First-principles data

Task: estimate the PBEsol result for AsGaInN (space group Pmm2).
Answer: electronic density of states near the Fermi level (within about 0.2 eV) 0.242 states/eV per atom and mean Fermi velocity ⟨v$_F$⟩ 5.523 10⁵ m/s

Q: What does PW91 give for CrCuSeTe (space group P3m1)?
A: The electronic density of states near the Fermi level (within about 0.2 eV) is 0.229 states/eV per atom, the mean Fermi velocity ⟨v$_F$⟩ is 3.295 10⁵ m/s, the spin polarization ratio near the Fermi energy is 66.93 % and the maximum atom-resolved spin moment is 2.839 μ_B.

Q: What does PBE give for C$_3$CrTa$_2$ (space group Immm)?
A: The electronic density of states near the Fermi level (within about 0.2 eV) is 0.260 states/eV per atom, the spin polarization ratio near the Fermi energy is 0.75 % and the maximum atom-resolved spin moment is 2.442 μ_B.

Q: What does RPBE give for Al$_5$CoNi$_2$Ru (space group Pmm2) (under an applied pressure of 16 GPa)?
A: The electronic density of states near the Fermi level (within about 0.2 eV) is 0.780 states/eV per atom and the spin polarization ratio near the Fermi energy is -14.88 %.